Calculated properties

BaPd2Sn intermetallic (space group Pmmn, #59); r²SCAN, from the optical spectrum; free-carrier plasma energy: 4.15 eV
Hf3TaRu4 intermetallic (space group P4/mmm, #123); r²SCAN, from the optical spectrum; free-carrier plasma energy: 4.06 eV
V10Ge3Si3 (space group Fmm2); r²SCAN, from the optical spectrum; free-carrier plasma energy: 1.48 eV
BaNi2Si2 (space group Cmcm); r²SCAN, from the optical spectrum; free-carrier plasma energy: 3.21 eV
IrCu2Ga7 (space group P4/mnc); r²SCAN, from the optical spectrum; free-carrier plasma energy: 3.65 eV
Tc2Al intermetallic (space group I4/mmm, #139), wavelength: 350, thickness: 10; PBEsol, from the optical spectrum; free-carrier plasma energy: 4.93 eV
HfSn2 intermetallic (space group P6_222, #180); r²SCAN+rVV10, from the optical spectrum; free-carrier plasma energy: 4.72 eV
Ti2S (space group Pnnm), wavelength: 633, thickness: 10; PBEsol, from the optical spectrum; free-carrier plasma energy: 2.19 eV